First-principles data

- a free-standing (-111) film of 5 cation layers cut from monoclinic (P21/c) Hf0.5Zr0.5O2, Hf and Zr in alternate planes, with 4 × (O added as a peroxide) on each face per 44 Å² cell: r2SCAN+rVV10 (remark: not checked against measurements) effective coordination number (ECoN) of cation layer 1 from the higher-vacuum-level surface 7.5, effective coordination number (ECoN) of cation layer 2 from the higher-vacuum-level surface 6.8, effective coordination number (ECoN) of cation layer 3 from the higher-vacuum-level surface 6.8, effective coordination number (ECoN) of cation layer 4 from the higher-vacuum-level surface 6.8, effective coordination number (ECoN) of cation layer 5 from the higher-vacuum-level surface 7.5